DFT results

RPBE//r²SCAN+rVV10 predicts that a neutral Al atom on Si's site in clean strained Si(001)-(2×1), ε∥ = −3.0% (A = 2.22 nm² per surface cell) (remark: r2SCAN+rVV10 missed its lab check; may include the trapping of the dopant's carrier) has a layer-9-to-top-layer segregation energy, negative values favour segregation of -0.82 eV, a third-layer segregation energy between the dimer rows, referenced to the ninth layer, negative if favourable of -0.37 eV, a segregation energy to the 4th atomic layer from the 9th, between the dimer rows (negative = energetically favored) of -0.22 eV and a ΔE_seg (L9 → L6), <0 favourable of -0.04 eV. RPBE//r²SCAN+rVV10 predicts that a neutral N atom on Si's site in Br-terminated Si(001)-(2×1) (A = 2.36 nm² per surface cell) (remark: r2SCAN+rVV10 missed its lab check; includes a rearrangement of the surface; other bonds change too; the dopant has lost some of that site's bonds) has a layer-9-to-top-layer segregation energy, negative values favour segregation of -0.63 eV. RPBE//r²SCAN+rVV10 predicts that a neutral Bi atom on Ge's site in H-terminated Ge(001)-(2×1) (A = 1.28 nm² per surface cell) (remark: r2SCAN+rVV10 missed its lab check; includes a rearrangement of the surface) has a layer-9-to-top-layer segregation energy, negative values favour segregation of -0.19 eV. HSE06-D3(BJ)//r²SCAN+rVV10 gives a neutral Ge atom on C's site in diamond(001)-2×1-H (A = 1.01 nm² per surface cell) (remark: r2SCAN+rVV10 missed its lab check) a layer-9-to-top-layer segregation energy, negative values favour segregation of -4.43 eV, an E_seg, 9th → 2nd layer (negative if favorable) of -2.79 eV, a third-layer segregation energy between the dimer rows, referenced to the ninth layer, negative if favourable of -2.30 eV, a segregation energy from layer 9 to layer 3 (beneath a dimer row), negative if favorable of 0.32 eV, a segregation energy to the 4th atomic layer from the 9th, between the dimer rows (negative = energetically favored) of -1.36 eV and a segregation energy from layer 9 to layer 4 (beneath a dimer row), negative if favorable of 1.01 eV.